Simulation summary

At the RPBE level, diffusion of the pair of substitutional Cl and a vacancy on Ni sites along the (101) twin boundary in MnP-type NiSi (remark: not checked against measurements; the defect's lowest form includes an antisite, and might come apart) shows a segregation energy of the defect from the NiSi lattice interior (negative = trapped at the boundary) of -2.07 eV.